DFT results

| formula | space group | functional | result |
|---|---|---|---|
| CrNpF6 | R-3 | r2SCAN+U | m_e* in the ab plane 2.5 m_0; c-axis electron effective mass 2.4 m_0 |
| bismuth orthovanadate (BiVO4) | Cmcm | r2SCAN | electron m* (∥ a) 0.65 m_0; conduction-band effective mass along b 1.2 m_0; c-axis electron effective mass 3.3 m_0 |
| Y3Ag4ScS8 | R-3m | r2SCAN+rVV10 | m_e* in the ab plane 1.0 m_0; c-axis electron effective mass 9.4 m_0 |
| CuTaF6 | I4/m | r2SCAN | m_e* in the ab plane 17 m_0; c-axis electron effective mass 34 m_0 |